First-principles data

[r²SCAN] TiMo4Cr3N8 (P3m1, no. 156), at p = 4 GPa: density of states within about 0.4 eV of the Fermi level = 0.528 states/eV per atom
[AM05] HfNbO4 (P2_1/c, no. 14) (remark: doubtful): density of states within about 0.4 eV of the Fermi level = 0.526 states/eV per atom
[PBE] CuGaCr4S8 (F-43m, no. 216) (remark: doubtful): density of states within about 0.4 eV of the Fermi level = 0.110 states/eV per atom, spin polarisation near the Fermi level = 41.56 %
[PBEsol] CoNi3Si8 (C2/m, no. 12): density of states within about 0.4 eV of the Fermi level = 0.200 states/eV per atom
[MS2] HfWN2 (P-6, no. 174): density of states within about 0.4 eV of the Fermi level = 0.153 states/eV per atom
[PBE] Zr4AlN3 (P6_3/mmc, no. 194): density of states within about 0.4 eV of the Fermi level = 0.272 states/eV per atom
[optB88-vdW] VW7N8 (P3m1, no. 156): density of states within about 0.4 eV of the Fermi level = 0.423 states/eV per atom
[PBE] HfTi7Si8 (Pmmm), +0.8% uniaxial strain along [010]: density of states within about 0.4 eV of the Fermi level = 0.573 states/eV per atom
[PBEsol] CoPt2Ni3Si6 (P4mm), -1% biaxial strain in the (001) plane: density of states within about 0.4 eV of the Fermi level = 0.291 states/eV per atom, energy relative to the unstrained cell = 2.439 meV/atom, mean in-plane stress, positive in tension = -3.105 GPa
[PBEsol+D3(BJ)] Sn2CuO3 (Cmm2): density of states within about 0.4 eV of the Fermi level = 0.256 states/eV per atom
[PBE] Ge11C (P3m1, no. 156): density of states within about 0.4 eV of the Fermi level = 0.121 states/eV per atom, shear modulus (Hill average) = 43.99 GPa, Young's modulus (Hill average) = 107.9 GPa, elastic constant C11 = 124.5 GPa, elastic constant C12 = 44.21 GPa, elastic constant C13 = 22.64 GPa
[LDA] cubic VO, (110) plane strained biaxially by +3%, remaining dimensions unchanged: density of states within about 0.4 eV of the Fermi level = 0.860 states/eV per atom, largest spin moment on one atom = 1.546 μB